| Compound | Symmetry | System | Functional | Surface energy [J/m²] |
|---|---|---|---|---|
| γ-tellurium dioxide | - | (010)-oriented surface, 5.1 Å thick film | DFT (PBE) | 0.3 |
| BCT-zinc oxide | - | (100)-oriented surface, 8.3 Å thick film | DFT (r2SCAN) | 0.8 |
| NaHFCl | No. 160 | (11-20)-oriented surface, 4.1 Å thick film | DFT (r2SCAN) | 0.1 |
| Zr2N | No. 136 | (001)-oriented surface, 8.2 Å thick film | PET-MAD-S 1.6 (machine-learned potential) | 2.4 |